Q: What does r2SCAN meta-GGA give for an unsupported (001) film with a thickness of 1.14 nm, made of tantalum monophosphide (TaP) [#109] (8 atomic layers thick, inequivalent surfaces, Ta-terminated top covered by an ordered hydrogen overlayer at 9 atoms nm⁻²)?
A: The perpendicular offset Δz of H above the highest-lying atom of the film is 1.19 angstrom and the minimum distance between adsorbed H and its nearest Ta neighbor is 2.04 angstrom.